## Nb$_6$Mo$_3$Ru [P2$_1$/m, monoclinic]
r²SCAN results
product of resistivity and electron mean free path along the least favourable axis: 11.8 ×10⁻¹⁶ Ω m²

## SrYGe$_3$ [Cmcm, orthorhombic]
r²SCAN results
product of resistivity and electron mean free path along the least favourable axis: 50.3 ×10⁻¹⁶ Ω m²

## Y$_2$Ru$_2$Zn$_2$C [C2/m, monoclinic]
r²SCAN results
product of resistivity and electron mean free path along the least favourable axis: 26.6 ×10⁻¹⁶ Ω m²

## tantalum monohydride (TaH) [Cccm, orthorhombic]
r²SCAN results
product of resistivity and electron mean free path along the least favourable axis: 14.1 ×10⁻¹⁶ Ω m²

## La$_4$RuAu [C2/c, monoclinic]
r²SCAN results
product of resistivity and electron mean free path along the least favourable axis: 34.1 ×10⁻¹⁶ Ω m²
transport spin polarization: -5 %

## Na$_2$BaVSe$_4$ [I$\bar{4}$2m, tetragonal]
r2SCAN+rVV10 results
product of resistivity and electron mean free path along the least favourable axis: 220 ×10⁻¹⁶ Ω m²
transport spin polarization: 100 %

## Au$_{14}$InGe [Amm2, orthorhombic]
r²SCAN results
product of resistivity and electron mean free path along the least favourable axis: 16.0 ×10⁻¹⁶ Ω m²

## Ca6Al7 [R-3m]
r²SCAN results
product of resistivity and electron mean free path along the least favourable axis: 41.4 ×10⁻¹⁶ Ω m²

## La$_2$Mg$_3$Ru$_2$ [C2/m, monoclinic]
r²SCAN results
product of resistivity and electron mean free path along the least favourable axis: 36.8 ×10⁻¹⁶ Ω m²

## ordered Ta$_{0.5}$Nb$_{2.5}$Sb [P$\bar{4}$m2, tetragonal]
r²SCAN results
product of resistivity and electron mean free path along the least favourable axis: 33.6 ×10⁻¹⁶ Ω m²

## Cu$_3$Ag [P$\bar{1}$, triclinic]
r²SCAN results
product of resistivity and electron mean free path along the least favourable axis: 8.64 ×10⁻¹⁶ Ω m²

## MoInSn [Fddd, orthorhombic]
r²SCAN results
product of resistivity and electron mean free path along the least favourable axis: 35.9 ×10⁻¹⁶ Ω m²

## Nb$_2$Ru$_5$Ir [Pbam, orthorhombic]
r²SCAN results
product of resistivity and electron mean free path along the least favourable axis: 7.16 ×10⁻¹⁶ Ω m²

## V$_5$WRu$_2$ [I4/mmm, tetragonal]
r²SCAN results
product of resistivity and electron mean free path along the least favourable axis: 11.4 ×10⁻¹⁶ Ω m²

## La2Pt6ZnB [R-3m, rhombohedral]
r²SCAN results
product of resistivity and electron mean free path along the least favourable axis: 39.1 ×10⁻¹⁶ Ω m²

## Ba3In7Sn4 [C2/m]
r²SCAN results
product of resistivity and electron mean free path along the least favourable axis: 36.5 ×10⁻¹⁶ Ω m²

## La$_2$Ni$_3$PdGe$_4$ [P$\bar{4}$m2, tetragonal]
r²SCAN results
product of resistivity and electron mean free path along the least favourable axis: 25.8 ×10⁻¹⁶ Ω m²

## Sr$_2$IrSbN [P4/mmm, tetragonal]
r2SCAN+rVV10 results
product of resistivity and electron mean free path along the least favourable axis: 56.2 ×10⁻¹⁶ Ω m²

## ZrNbAl$_6$ [P4/mmm, tetragonal]
r²SCAN results
product of resistivity and electron mean free path along the least favourable axis: 39.4 ×10⁻¹⁶ Ω m²

## HfTa$_3$Mn$_8$ [P3m1, trigonal]
r²SCAN results
product of resistivity and electron mean free path along the least favourable axis: 46.2 ×10⁻¹⁶ Ω m²
transport spin polarization: 9 %

## CaMgRh [Pnma, orthorhombic]
r²SCAN results
product of resistivity and electron mean free path along the least favourable axis: 23.7 ×10⁻¹⁶ Ω m²

## Ba$_2$Pd$_2$Sn [C2/c, monoclinic]
r²SCAN results
product of resistivity and electron mean free path along the least favourable axis: 43.8 ×10⁻¹⁶ Ω m²

## Ho$_2$Pt [Pnma, orthorhombic]
r²SCAN results
product of resistivity and electron mean free path along the least favourable axis: 34.6 ×10⁻¹⁶ Ω m²

## Sc$_2$MgZn$_8$ [Immm, orthorhombic]
r²SCAN results
product of resistivity and electron mean free path along the least favourable axis: 24.7 ×10⁻¹⁶ Ω m²